formula & space group & system & method & remark & electronic density of states near the Fermi level (within about 0.2 eV) [states/eV per atom] \\
\hline
Ga$_2$PtLa(001) surface & Cmcm, #63 & 8.6 Å film & GGA-PBEsol & - & 0.987 \\
Bi$_7$La$_3$ & Cmmm, #65 & - & r²SCAN & - & 0.517 \\
In$_5$AgNi$_2$Pd$_2$(11$\bar{2}$0) surface & P3m1, #156 & 6.6 Å film & optPBE-vdW & doubtful & 0.606 \\
Sc$_2$TeSe(11$\bar{2}$0) surface & P$\bar{6}$m2, #187 & 5.8 Å film & HSE & - & 0.396 \\
AlLa$_2$Si & Pmc2$_1$, #26 & - & OFR2 & - & 1.001 \\
Ga$_2$Ti$_2$Hf(100) surface & P4/mbm, #127 & 14.4 Å film & r2SCAN+SOC & - & 1.066 \\
Sn$_2$Ir$_2$Ba(100) surface & I4/mmm, #139 & 8.9 Å film & GGA-PBEsol & - & 0.555 \\
CuNiYLa(110) surface & F$\bar{4}$3m, #216 & 9.8 Å film & optB88-vdW & - & 0.914 \\
AgCa$_5$(101) surface & P4/mmm, #123 & 11.0 Å film & HISS+SOC & - & 0.907 \\
Ra$_2$Si(311) surface & Fm$\bar{3}$m, #225 & 9.7 Å film & r²SCAN & - & 0.879 \\
AlPdPtMg(110) surface & F$\bar{4}$3m, #216 & 13.1 Å film & r²SCAN & - & 0.403 \\
HfTi4N5 & Immm & (010) surface, 4.3 Å film & GGA-PBEsol & - & 0.580 \\